First-principles data

r²SCAN gives the (110) facet of tantalum carbide (TaC) (Fm-3m) (15.8 Å thick slab, relaxed (1×1) surface cell, cleaved between planes 1.58 Å apart, both surfaces terminated by Ta and C, Ta atom 1.47 Å below the topmost atom) (remark: may depend on the slab's thickness; r2SCAN probably overstates the clean faces' magnetism) an outward displacement from the bulk site of 0.12 Å, a lateral displacement from the bulk site of 0.00 Å, a Bader charge of 1.95 e and a shortest Ta-C distance of 2.158 Å.
harmonic transition-state theory on r2SCAN+rVV10//rev-vdW-DF2 gives the reaction WBr5* + SiCl3* → WBr4* + SiBrCl3* on Si-terminated tetragonal WSi2(112) (remark: the same calculation in rev-vdW-DF2 missed its lab check on barriers; the surface itself rearranges; further bonds break past the saddle) a log10 of the backward rate constant in s⁻¹ (300 °C, per site at unit coverages) of 10.9.
r2SCAN+rVV10 gives atomic H adsorbed on fluorinated α-Al2O3(0001), with 5.1 terminal F and 5.1 bridging F per nm² (at an adsorbate coverage of 0.73 per square nanometre) (remark: not checked against measurements) an adsorption energy (negative if bound) of -0.14 eV and an adsorption energy (against half a free H2 molecule) of 2.20 eV.
r2SCAN+rVV10 predicts that the reaction Ru(EtCp)* + H2 → RuH* + EtCpH on amorphous Si3N4 with 4.3 NH2 and 4.3 NH per nm², carrying the product of N-H* + Ru(EtCp)(dmpd) → N-Ru(EtCp)* + Hdmpd (1.16 nm² supercell) (remark: not checked against measurements; its edge-sharing tetrahedra may be unusually reactive; one patch of a glass that a learned potential made; the precursor's own reaction is doubtful; the reference surface relaxed to a lower form; the slab has a lower form; the surface rearranged as it relaxed) has a reaction energy (from the separated reactants to the adsorbed products) of 0.44 eV, a reaction energy (from the separated reactants to the separated products) of 3.06 eV and a desorption energy of the gaseous product of 2.62 eV.
LAK on r2SCAN geometries predicts that an O atom (bonded to 3 Ga at 1.86 to 2.02 Å) in amorphous mixed oxide of indium, gallium and zinc in the atomic proportions 1:4:1 (defect-free quenched configuration #1) (remark: such values missed their lab check; a learned potential made the glass) has a quadrupole coupling C_Q of ¹⁷O of 4.38 MHz.
optB88-vdW//rev-vdW-DF2 predicts that the dissociation of adsorbed CNH into adsorbed CN and H on Si/Ti-terminated C54 TiSi2(131) (a < b < c setting) (remark: not checked against measurements) has a reaction energy (each species adsorbed separately) of 0.07 eV.
r²SCAN gives the molecular O2 interstitial defect in amorphous InGaO (In/Ga = 1/2) (site beside a cavity, triplet O2 when q = 0, no metal–O bond at either end) (remark: a learned potential made the glass; not checked against measurements, and a related check on crystals missed; one site in one model; includes a lasting rearrangement of the glass) a transition level below conduction band (0/-2) of 0.37 eV, a transition level below conduction band (0/-1) of 0.43 eV and a transition level below conduction band (-1/-2) of 0.31 eV.
harmonic transition-state theory on optB88-vdW//rev-vdW-DF2 predicts that the reaction SiClI2* → SiClI* + I* on Si-terminated PtSi(011) (axes b < a < c) (remark: the same calculation in rev-vdW-DF2 missed its lab check on barriers; a bond is so stretched that an adsorbate may be little more than its pieces; further bonds break past the saddle) has a log10 of the forward rate constant in s⁻¹ (200 °C) of 12.1, a log10 of the forward rate constant in s⁻¹ (300 °C) of 12.2 and a log10 of the forward rate constant in s⁻¹ (400 °C) of 12.3.
HISS predicts that (O2)_i in amorphous In–Ga–Zn–O (In:Ga:Zn = 3:1:1) (site beside a cavity, triplet O2 when q = 0, no metal–O bond at either end) (remark: a learned potential made the glass; not checked against measurements, and a related check on crystals missed; one site in one model) has an effective correlation energy U of 0.69 eV.
rev-vdW-DF2 predicts that an ordered monolayer of the thiol C8H18S (R-SH → RS* + ½ H2, R = octyl) on unmodified tantalum (110) (2-molecule cell, 5.21 molecules/nm²) (remark: not checked against measurements) has a reaction energy per molecule (from the uncoated surface and the gas, negative if favourable) of -3.18 eV, a reaction energy per area (from the uncoated surface and the gas, negative if favourable) of -16.6 eV/nm² and a work function of the uncoated surface of 5.02 eV.
r²SCAN gives Sb on Si's site next to interstitial F in diamond cubic Si (Fd-3m) (charge 0) (remark: such values missed their lab check; one k-point can split like atoms by about 0.3 eV; the frozen core may make Si's shifts 10 to 20% too large) an initial-state Si 2p binding-energy shift from the perfect crystal (one atom 6.0 Å from the defect's centre) of -0.19 eV.
r2SCAN+rVV10 predicts that the reaction O-SiHCl2* + H → O-SiCl2* + H2 (hydrogen abstraction by a radical; following O-H* + SiHCl3 → O-SiHCl2* + HCl; the grafted Si is bonded to one O of the surface) on α-cristobalite SiO2(101) with 4.9 single silanols per nm² (1.63 nm² cell) has a highest occupied level of the slab (after the step, with any gaseous product gone, relative to vacuum) of -6.33 eV, a lowest unoccupied level of the slab (after the step, with any gaseous product gone, relative to vacuum) of -3.74 eV and a change in the cell's outward dipole (after the step, with any gaseous product gone, from the surface before the step) of -0.03 e Å.
ωB97M-V//ωB97X-D3(BJ) predicts that the gas-phase electron-impact dissociative ionization e + HfOCl → HfCl⁺ + O + 2e (remark: not checked against measurements; spin-contaminated) has a thermochemical threshold energy at 0 K of 14.29 eV.
transition-state theory on r2SCAN+rVV10 gives the reaction [C5H14NSi]* + Hf(OtBu)4 → OtBu* + [C5H14NSi]Hf(OtBu)3* (Hf(OtBu)4 = tetrakis(tert-butoxo)hafnium) at a full inhibitor layer of (dimethylamino)trimethylsilane (bound by SiMe3(NMe2) → SiC5H14N* + ½ H2; 2.0 per nm²) on bare W(110) slab (10 Pa gas pressure, 1.48 nm² cell) (remark: not checked against measurements; from a constrained structure, not a true saddle; the final products' energy is unknown; with estimated vibrations) a log10 of the net rate per site in s⁻¹, ignoring competing reactions (150 °C) of -32.6, a log10 of the net rate per site in s⁻¹, ignoring competing reactions (250 °C) of -27.8 and a log10 of the net rate per site in s⁻¹, ignoring competing reactions (350 °C) of -24.5.
detailed balance with unit sticking on optB88-vdW//rev-vdW-DF2 gives Ru(chd)(CO)3 adsorbed on Al-terminated RuAl(100) (chd: 1,3-cyclohexadiene) (remark: the same calculation in rev-vdW-DF2 missed its lab check on binding energies; an adsorbed state has a lower form, perhaps behind a barrier) a log10 of the desorption rate constant in s⁻¹ (200 °C) of 4.8, a log10 of the desorption rate constant in s⁻¹ (300 °C) of 7.3 and a log10 of the desorption rate constant in s⁻¹ (400 °C) of 9.1.
r2SCAN+SOC + Boltzmann transport with a constant mean free path gives YPdPb (P-62m) (at the r2SCAN equilibrium geometry) (remark: not checked against measurements) a transverse orbital magnetoresistance Δρ/ρ (averaged over three axes, with field times mean free path at 100 T nm) of 0.84 %, a transverse orbital magnetoresistance Δρ/ρ (averaged over three axes, with field times mean free path at 1000 T nm) of 38 %, a longitudinal orbital magnetoresistance Δρ/ρ (averaged over three axes, with field times mean free path at 100 T nm) of 0.32 % and a longitudinal orbital magnetoresistance Δρ/ρ (averaged over three axes, with field times mean free path at 1000 T nm) of 15 %.
rev-vdW-DF2 + harmonic transition-state theory predicts that outward diffusion of H at the stepped Ir(211) surface (the most weakly bound atom of an adsorbed layer of 9.6 H atoms/nm² (7 per cell), with the others left on the surface, from its most stable site up to 2.15 Å deep to that on the surface, no tunneling) (remark: not checked against measurements) has a log10 of the rate constant in s⁻¹ (200 °C) of 12.2, a log10 of the rate constant in s⁻¹ (300 °C) of 12.4 and a log10 of the rate constant in s⁻¹ (400 °C) of 12.5.
PBEsol predicts that La-doped polar orthorhombic ZrO2 (Pca2₁) with La on 6.25% of cation sites and charge-compensating vacancies on 1.56% of O sites ((001) film with ε_xx = ε_yy = -2% in the film plane, one quasirandom Zr30La2O63 supercell, monodomain, index 1 for the long axis, index 3 for the polarization direction relative to fluorite) (remark: not checked against measurements; functionals disagree widely) has a piezoelectric constant d33,f of a clamped film (along its normal) of -2.97 pm/V.
r2SCAN-D4//ωB97X-D3(BJ) gives the gas-phase dissociative electron attachment e⁻ + SiH2(tBu) → SiH2 + tBu⁻ (remark: not checked against measurements) a thermochemical threshold energy at 0 K of 2.65 eV.
rev-vdW-DF2//r2SCAN+rVV10 predicts that the reaction Be (adatom) + In (top layer) → Be (top layer) + In (adatom) (an adatom's exchange into the top layer) on clean InAs (110) (1.57 nm² surface cell) (remark: not checked against measurements) has an activation barrier of 0.21 eV and a reverse barrier of 1.83 eV.
r2SCAN on HSE06 geometries gives a Ga self-interstitial (Ga_i) in IGZO (InGaZnO4) (P2/m) (Ga and Zn ordered in rows, charge +2, spin 1/2, about Cs symmetry, nucleus: In with 4 O at 2.07 to 2.12 Å, 2 Ga at 2.47 to 2.92 Å and 2 Zn at 2.89 Å, part of the defect and with the most spin) (remark: this charge is never the stable one; the isotropic part lacks core polarization) an isotropic ¹¹⁵In hyperfine coupling a of 3298 MHz and an axial ¹¹⁵In hyperfine coupling b (A∥ = a + 2b) of 69.2 MHz.
PBEsol on rescaled r2SCAN geometries (VASP) gives substitutional Ge on the Si site at the (6,2) double Shockley stacking fault on the (0001) plane in silicon carbide (SiC) (P63mc) (4H, Zhdanov sequence towards the Si face, q = 0) (remark: not checked against measurements) a segregation energy (on the site nearest the fault plane, negative if bound, from the bulk's hexagonal site) of 0.017 eV.
ωB97M-V/C-PCM//B3LYP-D4 gives the aqueous cleavage of the Si-O bond of Si(CH(CH3)2)(OH)2-OSiH3 (a cluster model of a low-k film or a silane's monolayer) by HF (plus 3 explicit H2O, etchant conc. 1 M, proceeding associatively) (remark: this method missed its lab check; the change with temperature is unreliable) a log10 of the Eyring rate per bond in s⁻¹ (80 °C, 1 mol/L of etchant) of 0.4.
harmonic transition-state theory on rev-vdW-DF2 predicts that the reaction Ru(chd)(CO)* → Ru(chd)* + CO* on Ru/Si-terminated CsCl-type RuSi(110) (chd: 1,3-cyclohexadiene) (remark: this method missed its lab check on barriers) has a log10 of the forward rate constant in s⁻¹ (200 °C) of 6.1, a log10 of the forward rate constant in s⁻¹ (300 °C) of 7.3, a log10 of the forward rate constant in s⁻¹ (400 °C) of 8.1 and a log10 of the backward rate constant in s⁻¹ (300 °C, per site at unit coverages) of 8.1.
r2SCAN+rVV10//rev-vdW-DF2 predicts that the reaction Cu(cyclo[CCHCHCHCH])* → Cu* + cyclo[CCHCHCHCH]* on Al-terminated θ-CuAl2(001) (remark: this method puts whole depositions too far uphill; the surface itself rearranges) has a reaction energy (each species adsorbed separately) of -0.08 eV.
r2SCAN on r2SCAN+rVV10 geometries predicts that an O-site vacancy defect within a 180° ferroelectric domain wall lying in the (11-20) plane of wurtzite ZnO (armchair domain wall, defect charge +2, wall area per defect 116 Å², moving as a flat plane) (remark: not checked against measurements; uncorrected for its images' field, which can attract the wall) has a barrier for the wall to step through the defect (easier direction) of 0.698 eV, a barrier for the wall to step through the defect (harder direction) of 0.698 eV, a highest overall climb for the wall to pass the defect (easier direction) of 1.143 eV and a highest overall climb for the wall to pass the defect (harder direction) of 1.144 eV.
ωB97X-D3(BJ) predicts that gaseous Ir(OAc)3⁻ (doublet, anion of: tris(acetato)iridium) has a shortest Ir-O distance (center to ligand) of 2.043 Å, a longest Ir-O distance (center to ligand) of 2.788 Å, a smallest O-Ir-O angle of 52 degrees and a largest O-Ir-O angle of 168 degrees.
B3LYP-D4/C-PCM gives the first transition state in the aqueous cleavage of the Si-N bond of Si(OH)2-NH in the ring Si(OH)2NH(SiH2NH) (a cluster model of silicon nitride) by HF with H3O⁺ (3 further explicit waters, etchant at 1 mol/L, its parts already together, associative path; at this point: Si-F forms and 2 H transfers) a Si-N distance (bond to the leaving group) of 1.907 Å, a magnitude of the imaginary frequency of 111 cm-1, a Si-F distance (forming bond) of 2.338 Å and an angle between the forming bond and the bond to the leaving group of 164 degrees.
HSE06 ΔSCF on r2SCAN+rVV10 geometries gives a surface Ge atom (bonded to 3 Ge, and to Hf of the adsorbate; 0.2 Å below the adsorbate-free surface's top heavy atom; one of 2 alike) beside the adsorbed product of the step Hf(NEtMe)4 → Hf(NEtMe)3* + NEtMe* on bare Ge(100), with buckled dimers (p(2×2)) (coverage 0.78 per nm²) (remark: its lab check passed, but had no case like this; a 3p hole stands in for the 3d one; the product may have lower forms) a core-level Ge 3d5/2 binding energy (from the vacuum level of the adsorbate-free surface, calibrated to one measured line) of 33.45 eV and a core-level Ge 3d5/2 binding-energy shift (relative to the substrate's own line) of -0.37 eV.
r²SCAN predicts that an added Ga atom in a-AlN (for q = 0, averaged over cells with only the lowest-energy site of each counted) (remark: a learned potential made the glass; charge or spin leaves the guest in some cells) has a Bader charge of Ga of 0.08 e and a net spin moment of 1 μB.
rev-vdW-DF2 predicts that GaEt3 adsorbed on bare Pt(111) (coverage 0.94 per nm², intact) (remark: at best metastable, as a reacted form is lower in r2SCAN+rVV10) has a shortest bond from adsorbate Ga to surface Pt of 2.76 Å.
r2SCAN-D4/SMD//B3LYP-D4 with no outer waters gives the aqueous conversion of [Zr(C2H3O2)(OH)(H2O)6]²⁺ (dodecahedral, singlet, ligand bound by 1 carboxyl O) to [Zr(C2H3O2)(OH)(H2O)5]²⁺ (dodecahedral, singlet, ligand bound by 2 carboxyl O) (balanced by liquid water; ligand, in any protonation state: acetate) (remark: not checked against measurements) a standard Gibbs energy change at 25 °C of -17.1 kJ/mol.